DFT results

saddle-point configuration for an inward S hop at the Nb(110) surface, S at 1.6 at./nm², between its strongest binding sites on the surface and within 2.15 Å below it / rev-vdW-DF2 / h_S above the clean-surface top atomic plane: -0.05 Å / S–Nb nearest-neighbour distance: 2.34 Å / S Bader charge: -1.25 e
S_Mo defect 2.5 Å below the Mo(111) surface / rev-vdW-DF2 / h_S above the clean-surface top atomic plane: -2.73 Å / displacement Δr of S from its nominal lattice site: 0.48 Å / S–Mo nearest-neighbour distance: 2.32 Å / S Bader charge: -0.94 e / max. host atom displacement: 0.44 Å